At the HSE level, Pt(Si)–Se(Si) in Si (most stable configuration of each charge state) (remark: the spin is unsure) shows a (0/+1) donor level above the valence band of 0.71 eV, a linear pressure coefficient of ε(+1/0) − E_VBM of -4 meV/GPa and a pressure coefficient of the energy separation from the (+1/0) level up to the CBM of -14 meV/GPa.
At the r2SCAN+rVV10 level, the reaction Cu(acac)2 → Cu(acac)* + acac* (dissociative adsorption) on bare Cu(111) (0.88 nm² cell) (remark: not checked against measurements) shows a reaction energy ΔE, separated reactants → product of -2.29 eV.
At the optB88-vdW on rev-vdW-DF2 geometries level, an ordered monolayer of the phosphonic acid C12H24F3O3P (R-PO(OH)2 → RPO3H* + ½ H2, R = 12,12,12-trifluorododecyl) on Rh(111) (clean surface) (Γ = 4.6 molecules nm⁻², 2/cell) (remark: not checked against measurements) shows a grafting energy per molecule from the vapour onto the ungrafted surface (favourable when negative) of -2.94 eV.
According to HSE06 ΔSCF on r2SCAN geometries, an O atom (of a hydroxyl; neighbours In at 2.18 Å (which has 6 O), In at 2.19 Å (6 O); H at 0.970 Å; 0.97 Å from the defect) at interstitial H (charge +1; as a hydroxyl; nearest metals In at 2.7 Å, In at 2.8 Å, Zn at 2.9 Å, Zn at 2.9 Å and Ga at 3.1 Å) in amorphous In-Ga-Zn-O (In:Ga:Zn = 1:1:2) (remark: a learned potential made the glass; without the cell's charged background, about 0.2 eV higher per unit of positive charge) has an O 1s XPS binding energy shift vs. the mean over O atoms in the defect-free film of 1.00 eV.
According to PW6B95-D3(BJ)//ωB97X-D3(BJ), an intermediate local minimum on the PES of the gas-phase insertion ScBr3 + SiF2 → Sc(SiBrF2)Br2 (total spin 0, having both the existing and the new bonds) (remark: not checked against measurements) has a ΔH(298 K) relative to separated reactants of -103.5 kJ/mol.
According to HSE06 + one-dimensional multiphonon theory, Vac(In)–H(i) in InGaZnO4 (P2/m, monoclinic) (ordered cation arrangement, at the In site with 6 O nearest neighbours, mean distance 2.19 Å, net magnetization 1 μB in charge state +1 and 0 μB in charge state 0) (remark: one charge is never the lowest (negative U); such values missed their lab check badly, and real capture can be far faster) has an electron capture cross-section σ_n at 300 K via direct multiphonon emission, defect charge q = +1 before capture of 3.8e-14 cm², an electron capture cross-section σ_n at 150 K via direct multiphonon emission, defect charge q = +1 before capture of 9.1e-14 cm², an electron capture cross-section σ_n at 450 K via direct multiphonon emission, defect charge q = +1 before capture of 2.2e-14 cm², an electron capture coefficient C_n at 300 K by direct multiphonon capture, initial charge state +1 of 9e-07 cm³/s and an activation energy of the electron capture cross-section near 300 K, charge state +1 of -0.03 eV.
According to r²SCAN, I-substituted In2O3 (Ia-3, 2.08% of O atoms replaced, dopant density 9.5×10²⁰ cm⁻³) (neutral dopants on a regular lattice, r2SCAN cell of the dopant-free crystal, SOC off) (remark: the same calculation in HSE06 missed its lab check) has a calculated bandgap shift of the undoped host with the same number of added electrons and a uniform compensating background of -0.020 eV, an upward shift of the absorption onset energy (pristine host, same electron density, uniform neutralising background) of 1.206 eV, an optical effective mass for the same electron doping modelled by a uniform neutralising background instead of dopants of 0.388 mₑ and an unscreened plasma frequency of the undoped host with the same number of electrons in a jellium background of 1.84 eV.
According to ωB97X-D3(BJ), the transition state of the gas-phase protolysis PtH2(MeCp)(CH3) + H2 → PtH3(MeCp) + CH4 (singlet path) has a r_H–C (forming bond) of 1.72 Å and a H–C Mayer bond order (forming bond) of 0.25.
At the HSE06 at r2SCAN's lattice level, F on C's site next to N on C's site in 4H-SiC (P63mc) (4H polytype, charge -1, C1 symmetry) shows a smallest bond length r(F–Si) at the defect centre of 1.633 Å and a ⟨d(N–Si)⟩ over 2 Si neighbors of the defect N of 1.748 Å.
At the r²SCAN level, a regular Ga-O bond near the interface of Al2O3-covered GaN(0001) (0.1 Å into the amorphous Al2O3 from interface 1, the Ga face, (0001), of GaN against Al2O3, total charge 0, reaction: among the atoms of Ga-O + HF, a step that breaks Ga-O, Al-F, O-H and Al-F and forms Ga-F, O-H, O-Al and O-Al) (remark: one path at one site in one model; a more direct path may be much lower; not checked against measurements) shows an apparent reaction barrier measured from the isolated neutral site and gaseous HF of 0.94 eV.
At the optB88-vdW//rev-vdW-DF2 level, the reaction Mo((CH3)3CN)2Cl2(g) + 1/2 Si2H6(g) → Mo(s) + 2 CH3C(CH2)CH3(g) + SiCl2(g) + 5/2 H2(g) + N2(g) (remark: this method missed its lab check, putting depositions too far uphill) shows a ZPE-uncorrected reaction energy (electronic energies only) of 2.79 eV, a reaction free energy at 200 °C with each gas at 1 bar of -1.13 eV, a reaction free energy at 300 °C with each gas at 1 bar of -1.84 eV and a reaction free energy at 400 °C with each gas at 1 bar of -2.55 eV.
At the HSE level, In(Hf)–Sc(Hf) in baddeleyite-type HfO2 (charge -1, spin 1/2, about C1 symmetry, nucleus: Sc with 7 O at 2.09 to 2.26 Å, part of the defect, 2.1 Å from the atom with the most spin) (remark: transition-metal guests' couplings missed their lab check; a lower, rearranged state exists) shows an isotropic ⁴⁵Sc hyperfine coupling constant A_iso of -15.9 MHz and a ⁴⁵Sc dipolar hyperfine coupling constant T (A_∥ = a_iso + 2T) of -0.66 MHz.
According to harmonic transition-state theory on r2SCAN+rVV10//rev-vdW-DF2, Si3H8* → SiH3SiH2SiH2* + H* on Co/Si-terminated CoSi(100) with 3.4 preadsorbed CH2CHCH2 per nm² (surface cell area 1.17 nm²) (remark: the same calculation in rev-vdW-DF2 missed its lab check on clean surfaces' barriers; the layer rearranges into a higher form than its reference, and a lower one may exist; it may split as it lands; the slab's lower magnetic state isn't used) has a log10(k_1/s⁻¹), forward step, T = 200 °C of 12.8, a log10(k_1/s⁻¹), forward step, T = 300 °C of 12.6 and a log10(k_1/s⁻¹), forward step, T = 400 °C of 12.5.
According to r2SCAN+rVV10, P on S's site in free-standing monolayer MoS2 (2H) under 2% biaxial compression (remark: not checked against measurements) has a formation energy when neutral (from black P and α-S) of 2.20 eV.
According to PW6B95-D3(BJ)//ωB97X-D3(BJ), the pre-reaction complex of the gas-phase protonolysis WO2Cl2 + (CH3)3CNH2 → WO2((CH3)3CNH)Cl + HCl (singlet spin state) (remark: not checked against measurements) has a ΔH(298 K) relative to separated reactants of -94.7 kJ/mol.
At the r²SCAN level, an O atom (bonded to 3 Ga; 3.43 Å from the defect) at interstitial H (charge +1; as a hydroxyl; nearest metals Ga at 2.4 Å, Ga at 2.4 Å, Ga at 2.8 Å, Zn at 2.9 Å and Ga at 3.0 Å) in amorphous In-Ga-Zn oxide (In:Ga:Zn = 1:4:1) (remark: not checked against measurements; a learned potential made the glass; without the cell's charged background, about 0.2 eV higher per unit of positive charge; with the core hole its sign may differ) shows an initial-state oxygen 1s core-electron binding energy minus its mean value in the film without defects of 1.01 eV and an O 1s BE shift (initial state only, same atom, defective minus pristine) of 0.44 eV.
At the RPBE on r2SCAN geometries level, a struck Se lattice atom in WSe2 (2H phase, CN = 3 (W), 150-atom supercell, T = 0 K, r2SCAN+rVV10 lattice parameters, v₀ ∥ [0.7 0.3 -1 0.48], 31° from a bond axis, miss distance 0.9 Å to the Se atom 4.6 Å ahead, single MD trajectory, 67.5 eV PKA) (remark: not checked against measurements) shows a maximum potential energy along the trajectory relative to the perfect crystal of 49.62 eV.
At the binary-encounter-Bethe (BEB) theory on G0W0 levels//ωB97X-D3(BJ) level, gaseous Mg(OH)2 (name: dihydroxomagnesium) (remark: this method missed its lab check) shows a total electron-impact ionization cross section at the peak of 6.91 Å².
At the HSE06 on r2SCAN geometries level, an O atom (bonded to 1 Ga and 3 Zn; 3.13 Å from the defect) at an O vacancy holding one H (charge -1; as H on metal; the missing O was bonded to 1 Ga and 3 Zn; nearest metals Zn at 1.7 Å, Ga at 1.9 Å, Zn at 1.9 Å, Zn at 2.0 Å and Zn at 3.5 Å) in amorphous Ga-Zn-O with Ga:Zn = 1:2 (remark: such values missed their lab check; a learned potential made the glass; it may ionize in a larger cell; metals trap two of the electrons, and in HSE06 such forms are almost never as stable as charge +1) shows a ¹⁷O C_Q of -2.72 MHz.
At the ωB97M-V/SMD//B3LYP-D4 level, OH⁻-mediated In–P bond scission in the InP model cluster In(OH)2(H2O)-PH2 in water (3 additional explicit water molecules, 1 M etchant, hydrolysis) (remark: this method missed its lab check; includes the metal's uptake of water; the metal may hold too few waters) shows a ΔG(TS1) relative to the separated reactants, In-P bond breaking, 25 °C of 67.0 kJ/mol and a ΔG(INT) vs. separated reactants, bond cleaved and no new non-water ligand on the metal, 25 °C of 54.2 kJ/mol.
According to transition-state theory on r2SCAN+rVV10, the reaction Co(CO)3(NO) → Co(CO)2(NO)* + CO (neutral ligand's displacement) on β-Si3N4 (0001) surface with NH2 and NH densities of 6.0 and 6.0 nm⁻², respectively (1.50 nm² surface cell) (remark: not checked against measurements; a higher saddle may lie on the way) has a log10 of the rate in s⁻¹ per unoccupied site for gas-phase reactant at 1 Torr crossing the barrier at 100 °C of -8.6, a log10 of the rate in s⁻¹ per unoccupied site for gas-phase reactant at 1 Torr crossing the barrier at 200 °C of -6.6, a log10 of the rate in s⁻¹ per unoccupied site for gas-phase reactant at 1 Torr crossing the barrier at 300 °C of -5.2, a log10 of the rate in s⁻¹ per unoccupied site for gas-phase reactant at 1 Torr crossing the barrier at 400 °C of -4.2, a log10 of the surface reaction rate constant in s⁻¹, starting from the adsorbed state, at 100 °C of -1.9 and a log10 of the surface reaction rate constant in s⁻¹, starting from the adsorbed state, at 200 °C of 1.2.
At the r²SCAN level, vanadium on the Y site in cubic Y2O3 (on Y bonded to 6 O at 2.28 Å on average, magnetization 1 μB per cell at charge +1 and 2 μB per cell at charge 0) (remark: the host also self-traps holes; such values missed their lab check) shows a FWHM at 0 K of the luminescence from hole capture by a centre of charge 0 of 0.56 eV.
According to r²SCAN, an O atom (bonded to 4 In; 3.78 Å from the defect) at interstitial H (charge -1; as a hydroxyl; nearest metals In at 2.4 Å, Ga at 2.4 Å, In at 2.6 Å, In at 2.6 Å and In at 3.1 Å) in amorphous In-Ga-O with In:Ga = 2:1 (remark: such values missed their lab check; a learned potential made the glass; metals trap two of the electrons, and in HSE06 such forms are almost never as stable as charge +1; includes a lasting rearrangement of the glass) has a ¹⁷O C_Q of 2.12 MHz and an EFG asymmetry parameter η of 0.76.
At the HSE level, Zr(La)–O(i) in A-La2O3 (charge 0, spin 1/2, about Cs symmetry, nucleus: La with 8 O at 2.38 to 2.98 Å, 2.98 Å from the atom with the most spin, mean of 2 alike) (remark: this charge is never the stable one; the isotropic part lacks core polarization) shows a ¹³⁹La Fermi contact hyperfine coupling of -18.3 MHz and a ¹³⁹La dipolar hyperfine term A_dip (A∥ = A_iso + 2A_dip) of -1.32 MHz.
At the HSE06 ΔSCF on r2SCAN geometries level, a Ga atom (neighbours O at 1.83, 1.94, 1.98 and 2.20 Å; H at 1.55 Å; nearest metal Ga at 3.00 Å; 1.55 Å from the defect) at interstitial H (charge -1; as H on metal; nearest metals Ga at 1.5 Å, Ga at 2.4 Å, Ga at 2.6 Å, Ga at 3.0 Å and Ga at 3.1 Å) in amorphous Ga-Zn-O with Ga:Zn = 5:1 (remark: not checked against measurements; a learned potential made the glass; usually not the lowest form at this charge; without the cell's charged background, about 0.2 eV higher per unit of positive charge) shows a Ga 2p XPS binding energy shift vs. the mean over Ga atoms in the defect-free film of -0.77 eV.
At the rev-vdW-DF2 level, gaseous C18H45B3N6 (SMILES CC(C)N(B1NB(N(C(C)C)C(C)C)NB(N(C(C)C)C(C)C)N1)C(C)C) (from the crystal with space group Cc, 2 formula units per primitive cell) shows a molecular dipole moment of 0.09 D, a minimum harmonic wave number of 17 cm^-1 and a mean distance between bonded boron and nitrogen atoms of 1.445 Å.
According to HSE, Fe(Ga)–N(i) in GaN (most stable configuration of each charge state) (remark: not checked against measurements) has a thermodynamic transition level ε(+1/0) relative to the valence band maximum at a hydrostatic volumetric strain of -1.5% of 1.564 eV, a thermodynamic transition level ε(+1/0) relative to the valence band maximum at a hydrostatic volumetric strain of +1.5% of 1.613 eV, a CTL (+1/0) referenced to the valence band edge, -2% in-plane biaxial strain on (001) of 1.155 eV, a CTL (+1/0) referenced to the valence band edge, +2% in-plane biaxial strain on (001) of 1.863 eV, an ε(+1/0) − E_VBM for the lowest-energy orientation under [100] uniaxial stress at -1% strain of 1.505 eV and an ε(+1/0) − E_VBM for the lowest-energy orientation under [100] uniaxial stress at +1% strain of 1.637 eV.
According to HSE06 on r2SCAN geometries, an O atom (bonded to 2 In and 3 Zn; to 2 In and 2 Zn without the defect; 3.15 Å from the defect) at an O vacancy (charge +2; the missing O was bonded to 2 In and 2 Zn; nearest metals In at 2.1 Å, In at 2.2 Å, Zn at 2.4 Å, Zn at 2.7 Å and Zn at 3.3 Å) in amorphous In-Zn-O with In:Zn = 1:1 (remark: such values missed their lab check; a learned potential made the glass) has a ¹⁷O C_Q of 3.89 MHz.
According to DFT-LDA, a (100) TiO2/GeO2 SL (anatase) (3 and 1 cation planes in turn, stress-free, space group Pmma, the ideal anatase cell's axes, single domain at 0 K and fixed strain) (remark: the same calculation in r2SCAN+rVV10 missed its lab check) has an out-of-plane ε_r between E = ±1 MV/cm of 30.7, a dielectric polarisation induced along the layer normal by a 1 MV cm⁻¹ field of 2.63 μC/cm2 and an energy storage density at 1 MV/cm perpendicular to the layers of 1.32 J/cm³.
At the rev-vdW-DF2 level, Pt(C2H4)F5 adsorbed on Pt(111) (remark: some starts fell apart, so it may be short-lived) shows a minimum bond length from adsorbed-species fluorine to surface platinum of 2.20 Å, a max. Pt-C bond length (adsorbate) of 2.17 Å, an internal C-C bond length of the adsorbate of 1.39 Å and a max. Pt-F bond length (adsorbate) of 2.02 Å.
According to r2SCAN on r2SCAN+rVV10 geometries, a surface O atom (bonded to H and 2 Al, and to Ga of the adsorbate; donating 2 H bonds to O; level with the adsorbate-free surface's top heavy atom; one of 3 alike) beside the adsorbed product of the step O-H* + Ga2Cl6 → O-Ga2Cl5* + HCl on α-Al2O3 (0001) (hydroxylated, bridging OH: 15.3 nm⁻²) (adsorption density 0.73 nm⁻²) (remark: the product may have lower forms) has a ground-state q_Bader(O) of -1.48 e, a Bader charge on O in the core-hole state, including the charge of the hole of -0.93 e and a range (max − min) of O 1s shifts over like atoms in the initial-state approximation of 0.26 eV.
According to transition-state theory on HSE06-D3(BJ)//r2SCAN+rVV10, the reaction GeCl2(g) + H* → GeHCl2* (insertion in a surface bond) at a surface Ge atom on H/Ge(001)-(2×1) (2.56 nm² surface cell) (remark: not checked against measurements) has a log10 of the rate in s⁻¹ per unoccupied site for gas-phase reactant at 1 Torr crossing the barrier at 300 °C of -2.2, a log10 of the rate in s⁻¹ per unoccupied site for gas-phase reactant at 1 Torr crossing the barrier at 400 °C of -1.6, a log10 of the rate in s⁻¹ per unoccupied site for gas-phase reactant at 1 Torr crossing the barrier at 500 °C of -1.2, a log10 of the surface reaction rate constant in s⁻¹, starting from the adsorbed state, at 300 °C of 2.1, a log10 of the surface reaction rate constant in s⁻¹, starting from the adsorbed state, at 400 °C of 3.7 and a log10 of the surface reaction rate constant in s⁻¹, starting from the adsorbed state, at 500 °C of 4.9.